Simulation summary

With PBEsol, we obtain for C1 Nb1 Ta1 [P-1] an average DOS within approximately ±0.4 eV of the Fermi level of 0.390 states/eV per atom.
Calculations on LuScV2O8 [I-4m2] with HSE06 (remark: without LO-TO splitting) yield a highest phonon wavenumber at q = 0 (without LO–TO splitting) of 964 cm⁻¹.
With PBEsol, we obtain for KInC2O6 [R-3] (+1.6% biaxial strain in the (0001) plane, other dimensions held) a lowest zone-centre optic mode frequency (negative when imaginary) of 102.3 cm⁻¹, a ⟨ε∞⟩ of 2.777, a mean long-wavelength refractive index of 1.667 and a birefringence Δn (ne − no) of -0.268.
With PBEsol, we obtain for As2 Ba1 Ge1 O8 [C2/m] a bulk modulus of 65 GPa.
With HSE06+D3(BJ), we obtain for BiGaO3 [R-3] a calculated minimum direct band gap of 4.276 eV, a harmonic mean of the directional hole effective masses of 1.285 m_0, a Hill-averaged shear modulus GH of 36.11 GPa, a Young's modulus (Voigt–Reuss–Hill average) of 89.20 GPa, a c11 of 202.7 GPa and a c12 of 77.48 GPa.
With HSE06, we obtain for Cl3 Cs2 Tl1 [Immm] an elastic Debye temperature θD of 124.5 K.
With PBEsol, we obtain for wurtzite CdS (uniaxial [0001] strain of +2%, laterally clamped) an E_strained − E_unstrained of 2.894 meV atom⁻¹ and a stress along the uniaxial loading direction (positive for tension) of 1.870 GPa.
With MS2, we obtain for InAl2NAs2 [I-4m2] (+3% biaxial strain in the (001) plane) a volume per atom of 19.4 Å^3/atom.
Calculations on Cd1 P3 Sb1 Sn2 Zn1 [P1] with PBE0 yield a calculated band gap of 1.55 eV.
With LDA, we obtain for O8 Pb2 Si1 Sn1 [C2/m] a volume per atom of 11.5 Å^3/atom.
Calculations on Ge1 Ta2 [I4/mcm] with PBEsol yield a volume per atom of 16.5 Å^3/atom.
With PET-MAD-S 1.6 (machine-learned potential), we obtain for Cl2 Pb1 Si1 Sr2 [C2/c] a ΔHf of -1.46 eV per atom.
Calculations on Mg3 O8 Sn1 Zn3 [C2/m] with SevenNet-l3i5 (machine-learned potential) yield a bulk modulus of 130 GPa.
Calculations on D1a WNi₄ with vdW-DF3-opt1 yield an average DOS within approximately ±0.2 eV of the Fermi level of 0.922 states/eV per atom.
With r²SCAN, we obtain for C3 V4 [C2/m] an average DOS within approximately ±0.2 eV of the Fermi level of 0.553 states/eV per atom.
Calculations on S1 Se1 Si1 [Ima2] (P = 8 GPa) with DD-r2SCANH yield a calculated band gap of 2.99 eV.